Computed values

cubic Laves phase YRh₂(111)/trigonal La₂O₃(0001) was studied in r²SCAN+rVV10 with HSE06 band edges (remark: this method failed a lab check: a barrier's change between two metals on one substrate), where its electron barrier equals 1.51 eV and its hole barrier equals 3.76 eV.
Within r²SCAN+rVV10 with HSE06 band edges, cubic Sc₃InN(100)/tetragonal TlAlF₄(001) (remark: this method failed a lab check: a barrier's change between two metals on one substrate) is found to have an electron barrier of 1.47 eV and a hole barrier of 3.80 eV.
orthorhombic Cr₃C₂(001)/brownmillerite Ca₂Al₂O₅(010) was studied in r²SCAN+rVV10 with HSE06 band edges (remark: this method failed a lab check: a barrier's change between two metals on one substrate), where its electron barrier equals 1.49 eV and its hole barrier equals 3.80 eV.
Within r²SCAN+rVV10 with HSE06 band edges, Fm-3m Al(100) on P42/nmc HfO2(001) (remark: this method failed a lab check: a barrier's change between two metals on one substrate) is found to have an electron barrier of 1.26 eV and a hole barrier of 5.04 eV. As measured, Al on HfO2 has a Schottky barrier for electrons of 1.28 eV (film).
Within r²SCAN+rVV10 with HSE06 band edges, I4/mmm Pt2Si(100) on F-43m CdSe(100) (remark: this method failed a lab check: a barrier's change between two metals on one substrate) is found to have an electron barrier of 0.391 eV and a hole barrier of 0.999 eV.
Sn(100)/1L GaSe was studied in r²SCAN+rVV10 with HSE06 band edges (remark: this method failed a lab check: a barrier's change between two contacts, against spectra), where its electron barrier equals 0.886 eV and its hole barrier equals 2.10 eV.
cubic Cu₃Au(111)/rhombohedral Al₂O₃(01-12) was studied in r²SCAN+rVV10 with HSE06 band edges (remark: this method failed a lab check: a barrier's change between two metals on one substrate), where its electron barrier equals 3.99 eV and its hole barrier equals 4.21 eV.
Within r²SCAN+rVV10 with HSE06 band edges, the brookite-type TiO₂(110)–Ag(001) interface is found to have an electron barrier of 0.389 eV. As measured, Ag on TiO2 has a Schottky barrier for electrons of 0.9 eV (approximate, after annealing in air at 250 C for 1 h, I-V).
Within r²SCAN+rVV10 with HSE06 band edges, tetragonal HfH₂(112)/zircon-type HfSiO₄(110), coincidence cell 2 (remark: this method failed a lab check: a barrier's change between two metals on one substrate) is found to have an electron barrier of 1.79 eV and a hole barrier of 5.50 eV.
cubic ZrB₁₂(110)/cubic ScPtSb(110) was studied in r²SCAN+rVV10 with HSE06 band edges (remark: this method failed a lab check: a barrier's change between two metals on one substrate), where its electron barrier equals 0.903 eV and its hole barrier equals -0.126 eV.
Within r²SCAN+rVV10 with HSE06 band edges, hexagonal Co(10-11)/orthorhombic Al₄CO₄(110) (remark: this method failed a lab check: a barrier's change between two metals on one substrate) is found to have an electron barrier of 2.44 eV and a hole barrier of 2.77 eV.
the NaCl(110)–Cd(0001) interface was studied in r²SCAN+rVV10 with HSE06 band edges, where its electron barrier equals 2.64 eV.
Within r²SCAN with HSE06 band edges, the CoSi₂/BeTe(110) interface (remark: this method failed a lab check: a barrier's change between two contacts on one III–V crystal; this method failed a lab check: a barrier's change between two nitrides or other such compounds on Si or Ge) is found to have an electron barrier of 1.74 eV and a hole barrier of 0.665 eV.
face-centered cubic Al(110)/orthorhombic Bi₂SiO₅(100) was studied in r²SCAN+rVV10 with HSE06 band edges (remark: this method failed a lab check: a barrier's change between two metals on one substrate), where its electron barrier equals 0.682 eV and its hole barrier equals 3.06 eV.
cubic Ca(111)/trigonal BaMg₂As₂(0001) was studied in r²SCAN+rVV10 with HSE06 band edges (remark: this method failed a lab check: a barrier's change between two metals on one substrate), where its electron barrier equals 0.207 eV and its hole barrier equals 1.37 eV.
I41/amd Sn(100) on F-43m InP(110) was studied in r²SCAN+rVV10 with HSE06 band edges (remark: this method failed a lab check: a barrier's change between two metals on one substrate), where its electron barrier equals 0.443 eV and its hole barrier equals 0.939 eV. Experiment gives Sn on InP a Schottky barrier for electrons of 0.35 eV (300 K, n-type, highest reported value).
the tetragonal zirconia-type HfO₂(101)–Ru(0001) interface was studied in r²SCAN+rVV10 with HSE06 band edges, where its electron barrier equals 2.39 eV.
Within r²SCAN+rVV10 with HSE06 band edges, bct In(001)/half-Heusler YPtSb(100) (remark: this method failed a lab check: a barrier's change between two metals on one substrate) is found to have an electron barrier of 0.639 eV and a hole barrier of 0.00381 eV.
Within r²SCAN+rVV10 with HSE06 band edges, cubic HfRu(111)/hexagonal TlInS₂(0001) (remark: this method failed a lab check: a barrier's change between two metals on one substrate) is found to have an electron barrier of -0.403 eV and a hole barrier of 1.19 eV.
tetragonal Ta₅Si₃(110)/cubic C(110) was studied in r²SCAN+rVV10 with HSE06 band edges (remark: this method failed a lab check: a barrier's change between two metals on one substrate), where its electron barrier equals 4.29 eV and its hole barrier equals 1.02 eV.
Within r²SCAN+rVV10 with HSE06 band edges, monolayer SnSe2 on Au(110) (remark: this method failed a lab check: a barrier's change between two contacts, against spectra) is found to have an electron barrier of 0.0405 eV and a hole barrier of 1.39 eV.
tetragonal TiAl₃(101)/wurtzite-stannite Cu₂HgSiS₄(010) was studied in r²SCAN+rVV10 with HSE06 band edges (remark: this method failed a lab check: a barrier's change between two metals on one substrate), where its electron barrier equals 0.410 eV and its hole barrier equals 1.23 eV.
face-centered cubic Pb(100)/cubic perovskite RbCaF₃(100) was studied in r²SCAN+rVV10 with HSE06 band edges (remark: this method failed a lab check: a barrier's change between two metals on one substrate), where its electron barrier equals 3.67 eV and its hole barrier equals 5.04 eV.
Within r²SCAN+rVV10 with HSE06 band edges, Im-3m Fe(110) on P63/mmc AgCoO2(10-10) (remark: this method failed a lab check: a barrier's change between two metals on one substrate) is found to have an electron barrier of 1.24 eV and a hole barrier of 1.56 eV.
Within r²SCAN+rVV10 with HSE06 band edges, P21/m NbSe3(001) on Pnma Sr2Sn(100) (remark: this method failed a lab check: a barrier's change between two metals on one substrate) is found to have an electron barrier of 0.506 eV and a hole barrier of 0.0216 eV.
R-3m Y2C(0001) on P63/mmc WS2(0001) was studied in r²SCAN+rVV10 with HSE06 band edges (remark: this method failed a lab check: a barrier's change between two metals on one substrate), where its electron barrier equals 0.813 eV and its hole barrier equals 0.691 eV.
the Al/AlAs(110) interface was studied in r²SCAN with HSE06 band edges (remark: this method failed a lab check: a barrier's change between two contacts on one III–V crystal; this method failed a lab check: a barrier's change between two nitrides or other such compounds on Si or Ge), where its electron barrier equals 0.889 eV and its hole barrier equals 1.10 eV. Experimentally, Al on AlAs has a Schottky barrier for electrons of 0.83 eV (single crystal, film, (100) face, MBE (3x2) surface) and a Schottky barrier for holes of 1.11 eV (single crystal, film, (100) face, MBE (3x2) surface).
body-centered cubic Nb(110)/rhombohedral CaCN₂(01-12) was studied in r²SCAN+rVV10 with HSE06 band edges (remark: this method failed a lab check: a barrier's change between two metals on one substrate), where its electron barrier equals 1.44 eV and its hole barrier equals 3.41 eV.
cubic TiN(100)/cubic OsSi(100) was studied in r²SCAN+rVV10 with HSE06 band edges (remark: this method failed a lab check: a barrier's change between two metals on one substrate), where its electron barrier equals 0.737 eV and its hole barrier equals 0.0573 eV.
the LiTaO₃(10−10)–Os(0001) interface was studied in r²SCAN+rVV10 with HSE06 band edges, where its electron barrier equals 1.64 eV.
face-centered cubic Pt(100)/orthorhombic perovskite KNbO₃(100), coincidence cell 2 was studied in r²SCAN+rVV10 with HSE06 band edges (remark: this method failed a lab check: a barrier's change between two metals on one substrate), where its electron barrier equals 0.442 eV and its hole barrier equals 2.85 eV.
Within r²SCAN+rVV10 with HSE06 band edges, Fm-3m Au(100) on Ibam Na3AgO2(110) (remark: this method failed a lab check: a barrier's change between two metals on one substrate) is found to have an electron barrier of 1.76 eV and a hole barrier of 0.538 eV.